DFT results

Cd2SrGe2 (100) surface (I4/mmm), 6.7 Å thick / DFT-r2SCAN / density of electronic states g(E) within roughly 0.2 eV on either side of the Fermi level 0.409 states/eV per atom
VMo2Se6 (Cm), two-dimensional crystal, layer count 2 / DFT (LDA) / E_vac − E_F 5.49 eV
Ti2Nb2GaC3 (P63/mmc) / DFT-r2SCAN / lattice constant a 3.123 angstrom / length of lattice vector c 23.55 angstrom
Y4CSeS2 (P2/m), B at the S position (site 2 of 2), site fraction 1/8 / DFT (LDA) / density of electronic states g(E) within roughly 0.4 eV on either side of the Fermi level 0.277 states/eV per atom
stannite SnHgCu2Te4, Si at the Te position, site fraction 1/16 / DFT-HSE06 / substitution energy 2.47 eV
IrMgGe (001) surface (P4/nmm), 12.3 Å thick / DFT-r2SCAN / γ_surf 0.87 J m⁻²
K3TaSeTe3 (R3m), neutral Ta vacancy, 32-atom cell / DFT-HSE06 / avg. 1NN radial relaxation around the defect (+ outward, − inward) -0.548 angstrom / maximum atomic displacement in the host lattice 2.436 angstrom
Pd3Ti3Ge2Si (10-10) surface (P-62m), 5.7 Å thick / r2SCAN+D3(BJ)+SOC / density of electronic states g(E) within roughly 0.2 eV on either side of the Fermi level 1.033 states/eV per atom
NbRb2Br2I4 (C2/m), Cl at the I position (3-fold site), site fraction 1/16 / PET-OMAD-S (machine-learned potential) / substitution energy -0.81 eV
PbCa2Br6 (C2/m), two-dimensional crystal, 1-layer-thick film / rVV10 (remark: doubtful) / directionally averaged hole effective mass (harmonic mean) 1.668 m_0
Co2Sc2Si (100) surface (Immm), 7.5 Å thick / DFT-PBEsol / density of electronic states g(E) within roughly 0.2 eV on either side of the Fermi level 0.965 states/eV per atom
GeBiTe3 (P-31m) / HSE06+D3(BJ) (remark: doubtful: it includes the strain energy of another functional's geometry) / ΔH_f -0.15 eV per atom
AgAu5Sb (P4/mmm), neutral missing Sb atom, 28 atoms/cell / DFT-r2SCAN / density of electronic states g(E) within roughly 0.4 eV on either side of the Fermi level 0.346 states/eV per atom
orthorhombic perovskite AlScO3 (100) surface, 10.4 Å thick / DFT-HSE06 / ionization energy 7.48 eV
Ag8As (I4/mmm), Pd at the Ag position (next to 10 Ag and 2 As), site fraction 1/24 / DFT-PBEsol / density of electronic states g(E) within roughly 0.4 eV on either side of the Fermi level 0.309 states/eV per atom
Sc6P3As2Sb (P-1), Mg at the Sc position (next to 2 As, 3 P and 1 Sb), site fraction 1/18 / DFT-HSE06 / substitution energy 2.53 eV
ZnGaInO4 (R3m), Fe at the In position, site fraction 1/4 / r2SCAN+rVV10 / calculated largest eigenvalue gap in the neighborhood of the Fermi level 1.690 eV / calculated highest occupied to lowest unoccupied eigenvalue gap 1.690 eV; vs experimental value: undoped ZnGaInO4 (R-3m): band gap 3.5 eV (single crystal)
Au6PdBa2Si (R-3m) / SevenNet-l3i5 (machine-learned potential) (remark: without LO-TO splitting) / maximum zone-center phonon frequency (no LO-TO splitting) 322 cm⁻¹
Cu2SrSi2 (I4/mmm), Pt at the Cu position, site fraction 1/10 / mBEEF (remark: doubtful: it includes the strain energy of another functional's geometry) / substitution energy -1.59 eV
ordered AlP0.6Sb0.4 (Imm2), neutral antisite Al on the P sublattice (site 2 of 2), 50 atoms/cell / DD-r2SCANH / calculated largest eigenvalue gap in the neighborhood of the Fermi level 0.329 eV / largest atomic spin magnetic moment 0.156 μB
Ni9Si2Sb (P4/mmm) / PET-OMat-S (machine-learned potential) / ΔH_f -0.33 eV per atom
Al4Ni2PtRu (110) surface (P4mm), 10.6 Å thick / r2SCAN+rVV10 / density of electronic states g(E) within roughly 0.2 eV on either side of the Fermi level 0.395 states/eV per atom
Pd3CoFe2 (P4/mmm) / EAM (force field) / VRH shear modulus G 57.72 GPa / VRH-averaged elastic modulus E 156.5 GPa / single-crystal elastic constant C11 276.6 GPa / single-crystal elastic constant C12 110.2 GPa / single-crystal elastic constant C13 161.4 GPa / single-crystal elastic constant C33 206.9 GPa
Ru5Co (R32), neutral Co vacancy, 24-atom cell / DFT (LDA) / density of electronic states g(E) within roughly 0.4 eV on either side of the Fermi level 1.016 states/eV per atom